Simulation summary

When an isolated B⁰–Sb⁰ atom pair (lowest-energy state found, with respect to the isolated atoms) is calculated with scalar-relativistic PBE0 (remark: not checked against measurements), the interatomic potential at 0.4 Å is 1015.6 eV, the interatomic potential at 0.45 Å is 753.3 eV, the interatomic potential at 0.5 Å is 567.0 eV, the interatomic potential at 0.6 Å is 325.6 eV, the interatomic potential at 0.7 Å is 191.7 eV and the interatomic potential at 0.8 Å is 117.1 eV.
When an isolated Li⁰–Cs⁰ atom pair (lowest-lying electronic state obtained) is calculated with scalar-relativistic r2SCAN, the E$_{HOMO}$ at R = 0.1 Å is -2.93 eV, the E$_{HOMO}$ at R = 0.125 Å is -1.89 eV, the E$_{HOMO}$ at R = 0.15 Å is -2.09 eV, the E$_{HOMO}$ at R = 0.2 Å is -2.52 eV, the E$_{HOMO}$ at R = 0.25 Å is -2.49 eV and the E$_{HOMO}$ at R = 0.3 Å is -2.54 eV.
We ran rev-vdW-DF2 on the surface reaction SiF(ads) → F(ads) + Si(ads) on Mo(110) (remark: not checked against measurements) and found that its ΔE$_{rxn}$ (species adsorbed separately) is 0.21 eV.
When one HF molecule in low-density amorphous SiO$_2$ (lowest-energy solute site in one amorphous cell, centred 2.65 Å from the nearest atom of the solute-free host, minimum solute–host separation r(H–O) = 1.71 Å) is calculated with r2SCAN on r2SCAN+rVV10 geometries (remark: not checked against measurements; the glass is a bond-switching model), the incorporation energy relative to the isolated gas species (negative if bound) is -0.37 eV.
When HCOO adsorbed on Ir(111) precovered with 13.6 F per nm² (1.03 nm² cell) is calculated with rev-vdW-DF2, the net adsorbate charge (Bader partitioning of the electron density) is -0.22 e, the ΔWF on adsorption is -0.71 eV and the highest harmonic vibrational frequency of the adsorbate is 3032 cm^-1.
When an O atom (bonded to 4 In; 3.51 Å from the defect) at an O vacancy (charge 0; the missing O was bonded to 1 In, 2 Ga and 1 Zn; nearest metals In at 1.7 Å, Ga at 2.0 Å, Zn at 2.1 Å, Ga at 2.2 Å and In at 3.7 Å) in amorphous In-Ga-Zn oxide (In:Ga:Zn = 3:1:2) is calculated with DFT-r2SCAN (remark: such values missed their lab check; a learned potential made the glass; it may ionize in a larger cell), the ¹⁷O NMR quadrupolar coupling parameter C_Q is -2.79 MHz and the electric field gradient asymmetry parameter is 0.67.
We ran LAK on r2SCAN geometries on an In atom (neighbours O at 2.10, 2.15, 2.17, 2.25, 2.27 and 2.54 Å; nearest metal Ga at 3.00 Å; 3.88 Å from the defect) at an O vacancy holding one H (charge 0; as H on metal; the missing O was bonded to 1 In, 1 Ga and 1 Zn; nearest metals Ga at 1.8 Å, Zn at 2.1 Å, In at 2.5 Å, Zn at 2.7 Å and Zn at 3.2 Å) in a-InGaZnO$_4$ (remark: not checked against measurements; a learned potential made the glass; it may ionize in a larger cell; the isotropic part lacks core polarization; this form is never the stable one in HSE06) and found that its isotropic hyperfine interaction with the indium-115 nucleus is 178 MHz, its ¹¹⁵In A-tensor principal value (smallest by absolute value) is 174 MHz, its intermediate-magnitude principal value of the ¹¹⁵In hyperfine tensor is 175 MHz and its principal hyperfine parameter A$_{ii}$ of ¹¹⁵In (largest in magnitude) is 186 MHz.
When the reaction N-SiH(NMe2)2* + H → N-Si(NMe2)2* + H2 (hydrogen abstraction by a radical; following N-H* + SiH(NMe2)3 → N-SiH(NMe2)2* + HNMe2; the grafted Si is bonded to one NH of the surface) on β-Si$_3$N$_4$(0001) surface with 6.0 NH$_2$/nm² and 6.0 NH/nm² (surface supercell of 1.50 nm²) is calculated with ωB97M-V//r2SCAN+rVV10 (remark: not checked against measurements; no saddle was found), the overall kinetic barrier for reaction and desorption (largest cumulative climb between any state and a later one) is 0.05 eV.
We ran HISS on Cl interstitial in amorphous In-Ga-Zn-O (In:Ga:Zn = 1:1:2) (vs. ½Cl$_2$, Fermi level set to the CB edge, relaxed site structure for q = -1: twofold-coordinated chloride, r(Cl–Zn) = 2.29 Å and 2.46 Å) (remark: a learned potential made the glass; not checked against measurements; one site in one model) and found that its formation energy at charge -1 is -1.27 eV.
When a surface Ru atom (bonded to 6 Al and 4 Ru, and to Si of the adsorbate; level with the adsorbate-free surface's top heavy atom) beside intact adsorbed Si(OEt)4 on RuAl(110) (clean surface) (surface coverage 1.00 nm⁻²) is calculated with RPBE ΔSCF on r2SCAN+rVV10 geometries (remark: its lab check passed, but had no case like this; its calibration, in a metal, may not carry over; at best metastable, as a reacted form is lower), the Ru 3d5/2 core-level binding energy relative to E$_F$ (calibrated against one experimental peak) is 278.75 eV.
When substitutional B on the Ce site (B$_{Ce}$) in fluorite cerium(IV) oxide is calculated with DD-RSH-CAM (remark: this method missed its lab check), the highest stable charge state is 3 e and the lowest stable net charge is -1 e.
We ran r2SCAN-D4//ωB97X-D3(BJ) on gaseous (SiMeCl2)2 (name: 1,1,2,2-tetrachloro-1,2-dimethyldisilane) (remark: this method's mean absolute error is over its lab check's limit) and found that its first vertical ionization energy is 9.31 eV and its electron affinity (adiabatic) is 0.73 eV.
We ran optB88-vdW//r2SCAN+rVV10 on the reaction MoCl5 → MoCl4* + Cl* at a full inhibitor layer of (dimethylamino)trimethylsilane (bound by SiMe3(NMe2) → SiC3H9* + C2H6N*; 1.3 per nm²) on pristine C54-TiSi$_2$(001) (supercell area of 1.57 nm²) (remark: not checked against measurements; from a constrained structure, not a true saddle; the slab has a lower form) and found that its E$_{TS}$ relative to the separated reactants is -5.18 eV, its activation energy from the adsorbed state is 1.28 eV and its TS energy on the inhibited surface relative to that on the uninhibited surface, each at its best site is 1.62 eV.
We ran B2GP-PLYP-D3(BJ)//ωB97X-D3(BJ) on the gas-phase dissociative electron attachment e⁻ + PtMe(cod) → Pt(cod) + CH3⁻ (cod: 1,5-cyclooctadiene) (remark: not checked against measurements) and found that its thermochemical reaction threshold ΔE(0 K) is 2.67 eV.
When thermal ALD of CuAl2 on Al-terminated θ-CuAl2(001) from Cu(P(CH3)3)(acac), then AlCl3, then H2 (doses: 10 Pa for 2 s then 100 Pa for 10 s then 100 Pa for 10 s, with 5 s purges, acac: acetylacetonate) is calculated with a mean-field microkinetic model on optB88-vdW//rev-vdW-DF2 (worse than guessing on published processes) (remark: this model missed its lab check; the precursor already loosens a ligand as it lands; the model has no sink for the precursor's carbon, so any that stays limits growth; saturation is unsure, as dense layers rebuild the surface; no growth of CuAl2; that may be false, as this functional puts deposition too far uphill), the net Al growth per cycle at 400 °C is 0.00 atoms/nm² and the net Cu growth per cycle at 400 °C is 0.00 atoms/nm².
We ran RPBE + transition-state theory with a kT/h prefactor on a •N=Si2 center near the Si$_3$N$_4$ interface with polar GaN surfaces (5.5 Å into the amorphous Si3N4 from interface 1, the Ga face, (0001), of GaN against Si3N4, total charge 0, reaction: N• + H2 → N-H + H) (remark: one path at one site in one model; the released atom ends up bonded, not free; not checked against measurements) and found that its log10 of the backward rate constant in s⁻¹, including ZPE correction, at 125 °C is 0.9 and its log10 of the backward rate constant in s⁻¹, including ZPE correction, at 400 °C is 6.0.
We ran PBE0-D3(BJ)//ωB97X-D3(BJ) on the gas-phase dissociation AcOtBu → tBu + OAc (parent molecule: tert-butyl acetate) (remark: not checked against measurements) and found that its D_0 is 3.43 eV.
We ran r2SCAN+SOC on Ca$_2$LiGe$_3$ in Pnnm, no. 58 (r²SCAN geometry, c < a < b setting) and found that its ρλ along the a axis at constant λ is 75.1 ×10⁻¹⁶ Ω m², its b-axis ρ₀λ figure of merit in the constant-mean-free-path approximation is 693 ×10⁻¹⁶ Ω m², its ρλ along the c axis at constant λ is 18.0 ×10⁻¹⁶ Ω m² and its resistivity scaling figure of merit ρλ (constant-λ approximation, from orientation-averaged σ) is 42.7 ×10⁻¹⁶ Ω m².
When the gas-phase dissociative ionization e⁻ + TeH(OEt) → TeH + OEt⁺ (rearranged) + 2 e⁻ is calculated with B2GP-PLYP-D3(BJ)//ωB97X-D3(BJ) (remark: not checked against measurements), the thermochemical reaction threshold ΔE(0 K) is 8.31 eV.
When amorphous Ga-Zn oxide (Ga:Zn = 1:1) (defect-free, quenched sample 2) is calculated with r2SCAN ΔSCF (remark: such values missed their lab check; a learned potential made the glass), the change in the mean core-level separation E$_b$(O 1s) − E$_b$(Ga 2p) compared with the β-Ga$_2$O$_3$ crystal is -0.14 eV and the Δ[E$_B$(O 1s) − E$_B$(Zn 2p)] (mean binding energies, relative to crystalline ZnO) is -0.25 eV.
When one added water molecule (whole or as two hydroxyls) in amorphous In-Ga-Zn oxide (In:Ga:Zn = 3:2:1) (at a site beside a void where it rests at charge 0 as two hydroxyls, with O bonded to Ga at 1.88 Å, In at 2.24 Å, and O bonded to Ga at 1.98 Å, In at 2.19 Å, In at 2.37 Å) is calculated with HISS (remark: a learned potential made the glass; not checked against measurements, and a related check on crystals missed; one site in one model), the energy difference ΔE (two hydroxyls minus intact molecule) is -1.00 eV.
When an O atom (bonded to 2 Ga and 1 Zn at 1.87 to 2.04 Å) in amorphous In-Ga-Zn-O (In:Ga:Zn = 1:3:2) (defect-free, melt-quenched sample 2) is calculated with HSE06 on r2SCAN geometries (remark: such values missed their lab check; a learned potential made the glass), the ¹⁷O NMR quadrupolar coupling parameter C_Q is 5.61 MHz.
When a free-standing (100) slab of antipolar orthorhombic (Pbca) Hf$_{0.5}$Zr$_{0.5}$O$_2$ with 6 cation layers (bare slab biaxially strained by -3%, Hf and Zr on alternating cation planes, indices based on a 10.0 × 5.2 × 5.1 Å unit cell) is calculated with r2SCAN+rVV10 (remark: not checked against measurements; it may have no barrier to the lower form; only metastable), the ⟨M–O⟩ bond length of 2-coordinated surface O atoms is 2.01 Å, the Bader partial charge averaged over surface oxygen atoms bridging 2 cations is -1.27 e, the ⟨M–O⟩ bond length of 3-coordinated surface O atoms is 2.08 Å, the Bader partial charge averaged over surface oxygen atoms bridging 3 cations is -1.31 e, the ⟨M–O⟩ bond length of 4-coordinated surface O atoms is 2.21 Å and the Bader partial charge averaged over surface oxygen atoms bridging 4 cations is -1.33 e.
We ran DD-PBE0 on HSE06 geometries on the F–F complex (F$_{i}$–F$_{O}$) in m-hafnium dioxide (charge +1, spin 1/2, on the O site with 3 Hf at a mean 2.08 Å, about C1 symmetry, nucleus: O with 3 Hf at 2.07 to 2.16 Å and 1 O at 2.22 Å, 2.22 Å from the atom with the most spin) (remark: a lower, rearranged state exists) and found that its isotropic ¹⁷O HFCC is -54.3 MHz, its ¹⁷O dipolar hyperfine coupling T (A∥ = a$_{iso}$ + 2T) is -36.7 MHz, its ¹⁷O quadrupole coupling constant is -3.24 MHz and its spin-up minus spin-down electron count in the atom's Voronoi cell is 0.218 electrons.
When Si–Cl bond cleavage in SiCl(OH)$_2$-Cl by OH⁻ in aqueous solution (3 extra explicit H2O, [etchant] = 1 M, direct route, no adduct) is calculated with ωB97M-V/C-PCM//B3LYP-D4 (remark: this method missed its lab check; the change with temperature is unreliable), the log10 k (Eyring, per bond, k in s⁻¹, 80 °C, 1 M etchant) is 5.8.
We ran DFT-HSE06 on a substitutional Mg atom (Mg$_{Si}$) in diamond cubic elemental silicon (defect charge -1, electron spin 1/2, point symmetry close to C_3v) and found that its combined contribution of all magnesium atoms to the net spin magnetisation is 0.11 electrons and its combined contribution of all silicon atoms to the net spin magnetisation is 0.89 electrons.
When the reaction MoCl5 → MoCl4* + Cl* at a full inhibitor layer of (dimethylamino)trimethylsilane (bound by SiMe3(NMe2) → SiC5H14N* + ½ H2; 1.8 per nm²), less one molecule per cell, on pristine Pt(111) (supercell area of 1.67 nm²) is calculated with optB88-vdW//r2SCAN+rVV10 (remark: not checked against measurements; an unconfirmed saddle), the E$_{TS}$ relative to the separated reactants is -2.90 eV and the TS energy on the inhibited surface relative to that on the uninhibited surface, each at its best site is -0.55 eV.
When full-Heusler SnPd$_2$Lu (after r2SCAN structural relaxation) is calculated with DFT-PBEsol, the areal ballistic conductance for transport normal to the (001) plane is 0.518 ×10¹⁵ S/m², the areal ballistic conductance for transport normal to the (110) plane is 0.546 ×10¹⁵ S/m² and the areal ballistic conductance for transport normal to the (111) plane is 0.559 ×10¹⁵ S/m².
We ran scalar-relativistic CCSD(T) on an isolated Sr⁰–Pd⁰ atom pair (lowest electronic state found, head-on collision, vs. center-of-mass energy) (remark: not checked against measurements) and found that its r$_{min}$(E = 3000 eV) is 0.4748 Å.
When the H–Zr complex (H$_{i}$–Zr$_{Al}$) in sapphire (aluminium oxide) (charge state 0) is calculated with DFT-r2SCAN (remark: such values missed their lab check, which had only other elements), the ΔE$_B$(Al 2p) w.r.t. perfect bulk (initial-state approx., 1 atom, 2.7 Å from defect center) is 0.25 eV, the ΔE$_B$(Al 2p) w.r.t. perfect bulk (initial-state approx., 1 atom, 2.9 Å from defect center) is 0.07 eV, the initial-state Al 2p core-level binding-energy shift relative to the perfect crystal, averaged over 3 atoms 3.0 Å from the defect center is 0.08 eV and the ΔE$_B$(Al 2p) w.r.t. perfect bulk (initial-state approx., 1 atom, 3.7 Å from defect center) is 0.14 eV.
When Cl on O's site in amorphous In-Ga-Zn oxide (In:Ga:Zn = 2:2:1) (mean over sites) is calculated with HISS (remark: a learned potential made the glass; not checked against measurements; some of its traps are shallow in r2SCAN, and may ionise in a larger cell), the (+/-) transition level below the conduction band is -0.30 eV.
We ran HSE06 on r2SCAN+rVV10 geometries on anatase-phase TiO$_2$ with 2 Ti replaced by La and 2 O replaced by Cl in a cell of 8 formula units (lowest-energy configuration found, relaxed to zero stress, space group P$\bar{1}$) (remark: not checked against measurements; the anatase cell is probably only metastable; the anatase cell is partly reconstructed) and found that its calculated band gap is 4.41 eV.